When SmFeO3 (samarium orthoferrite) in No. 161 is calculated with r2SCAN, an upper bound, the energy gain from the polar distortion is 2.4 meV per atom and the polarization switching barrier is 2.4 meV per atom. When BaMgF4 in Cmc21 is calculated with r²SCAN, the energy gain from the polar distortion is 7.6 meV per atom and the polarization switching barrier is 7.6 meV per atom.